Calculated properties

Q: What does N12-SX give for cubic BaMg3 (Fm-3m)?
A: The electronic density of states near the Fermi level (within about 0.2 eV) is 0.639 states/eV per atom.

Task: estimate the PBEsol result for Pd substituting for Co in Fe2CoGe (F-43m) (1 in 8).
Answer: energy of substitution 0.35 eV

Task: estimate the LDA result for the monoclinic Ti3Sn2N5(100) surface (C2/m) (thickness t = 15.0 Å).
Answer: work function 4.20 eV

Q: What does LDA give for a neutral Pb vacancy (site 1 of 3) in Mg2Pb3S3Se2 (Cm) (30-atom cell)?
A: The computed largest Eg near the Fermi energy is 0.761 eV and the computed HOMO-LUMO gap is 0.000 eV.

Task: estimate the r2SCAN result for a (001)-cut slab of BiF2Cl (around 14 Å in thickness, indices relative to the ordered structure's axes).
Answer: electron affinity χ 4.40 eV

Q: What does HSEsol+SOC give for the trigonal Ta3TiC2Sn2(11-20) surface (P3m1) (thickness t = 8.0 Å)?
A: The work function is 4.09 eV.

Task: estimate the r2SCAN result for a neutral palladium vacancy defect (9-fold site) in tetragonal SrPd3Si (P4/nmm) (periodic cell with 40 atoms).
Answer: displacement d_max of the most displaced host atom 0.274 angstrom

Task: estimate the r2SCAN result for the monoclinic CdSn5Se6(010) surface (C2/m) (thickness t = 12.5 Å).
Answer: VBM depth below vacuum 4.74 eV

Task: estimate the HSE06 result for the monoclinic RuFeP4(110) surface (P2/m) (thickness t = 12.2 Å) (remark: doubtful: it includes the strain energy of another functional's geometry).
Answer: surface energy 1.87 J m-2

Q: What does PBEsol give for monoclinic K2MgZrSe2S2 (P2/m)?
A: The incompressibility is 45 GPa.

Task: estimate the PBEsol result for cadmium replacing copper in tetragonal CuSn2S4 (I4_1/amd) (1 of 4 replaced).
Answer: electronic density of states near the Fermi level (within about 0.4 eV) 0.413 states/eV per atom

Q: What does rVV10 give for the tetragonal Ti3Ru(110) surface (P4/mmm) (thickness t = 8.6 Å)?
A: The work function is 4.34 eV.

Task: estimate the PBEsol result for Hf substituting for Ga (2-fold site) in FeGa3 (P42/mnm) (1 in 24).
Answer: energy of substitution 0.63 eV

Task: estimate the HSE06 result for phosphorus replacing sulfur (site 5 of 5) in triclinic Sr2B2S5 (P1) (1 of 20 replaced).
Answer: computed largest Eg near the Fermi energy 1.970 eV, computed HOMO-LUMO gap 1.970 eV, net μ_spin per cell 1 μB and maximum local spin moment 0.254 μB

Q: What does r2SCAN give for the (100) surface of BaMgPtGe2 (I-4m2) (6.6 Å film)?
A: The mean distance to the closest neighbouring atom is 2.741 angstrom, the slab thickness between the outermost nuclei is 4.898 angstrom and the minimum interatomic distance is 2.516 angstrom.

Q: What does PET-MAD-S 1.6 (machine-learned potential) give for the rhombohedral Pd2Te3(10-11) surface (R-3c) (thickness t = 5.8 Å)?
A: The surface energy is 0.46 J m-2.

Q: What does r2SCAN+D3(BJ) give for the neutral xenon interstitial in tetragonal Ac3O4I (P4/mmm) (32-atom cell, μi = μi(pure element))?
A: The ΔEf is 4.44 eV.

Task: estimate the PBEsol result for Hf2V3Fe (P63/mmc).
Answer: stiffness matrix element C33 271.4 GPa, stiffness matrix element C44 40.71 GPa, polycrystalline Poisson's ratio ν (Hill average) 0.356, vL (polycrystal) 4.938 km s⁻¹, shear sound speed (polycrystalline) 2.336 km s⁻¹ and elastic Debye temperature θD 316.8 K

Task: estimate the r2SCAN result for a neutral nickel vacancy defect (13-fold site) in tetragonal Ni6In2N (P4/mmm) (periodic cell with 36 atoms).
Answer: mean outward relaxation of the nearest neighbours around the defect 0.092 angstrom and displacement d_max of the most displaced host atom 0.113 angstrom

Q: What does TASK give for the rhombohedral Ag3Al4(11-20) surface (R-3m) (thickness t = 4.4 Å) (remark: doubtful: the cells may differ in a second way, such as a distortion that only some of them made, so their differences needn't come from the stated change)?
A: The work function is 4.06 eV.

Task: estimate the r2SCAN result for Ti2MnRh2AuAlGa (I212121).
Answer: average bond length from Al to its 13 closest atoms 2.772 angstrom

Task: estimate the HSE06 result for the orthorhombic TiTa2Mo(010) surface (Immm) (thickness t = 6.9 Å).
Answer: electronic density of states near the Fermi level (within about 0.2 eV) 0.882 states/eV per atom

Q: What does r2SCAN give for a neutral Hf interstitial in Hf2CSi (P63/mmc) (32-atom cell)?
A: The electronic density of states near the Fermi level (within about 0.4 eV) is 0.366 states/eV per atom.

Q: What does r2SCAN+SOC give for yttrium replacing tin in L12 Pt3Sn (Pm-3m) (1 of 8 replaced)?
A: The electronic density of states near the Fermi level (within about 0.4 eV) is 0.354 states/eV per atom.

Q: What does r2SCAN give for tin replacing aluminum in rhombohedral Nb2Cr3Al (R-3m) (1 of 4 replaced)?
A: The lattice parameter along the a axis is 4.843 angstrom, the c is 12.76 angstrom, the mean dopant–neighbour distance over the 12 closest atoms is 2.747 angstrom and the per-atom volume change ΔV/V0 is 1.964 %.

Task: estimate the optB88-vdW result for gold replacing platinum (next to 8 Al, 1 Cu, 1 Ni and 4 Pt) in orthorhombic Pt2Ni3CuAl6 (Amm2) (1 of 4 replaced).
Answer: electronic density of states near the Fermi level (within about 0.4 eV) 0.301 states/eV per atom

Task: estimate the PBEsol result for the tetragonal BaSrW2O8(100) surface (I-4m2) (thickness t = 7.8 Å).
Answer: electron affinity χ 2.65 eV

Task: estimate the r2SCAN result for monoclinic PdPtNi3GeSi3 (Pm).
Answer: V/N 13.0 Å³/atom

Task: estimate the SOGGA result for chlorine replacing oxygen (site 1 of 2) in monoclinic NaCoNi2O6 (C2/m) (1 of 30 replaced) (remark: doubtful: it includes the strain energy of another functional's geometry).
Answer: energy of substitution 1.30 eV

Q: What does r2SCAN give for tetragonal BaLaAu4 (I-4m2)?
A: The computed Eg is 0.00 eV.

Task: estimate the r2SCAN result for germanium replacing antimony (site 1 of 6) in monoclinic In3Ga4AsSb6 (Cm) (1 of 18 replaced).
Answer: energy of substitution 0.60 eV

Task: estimate the vdW-DF-cx result for orthorhombic Sc6Ru5Co (Immm).
Answer: electronic density of states near the Fermi level (within about 0.4 eV) 0.939 states/eV per atom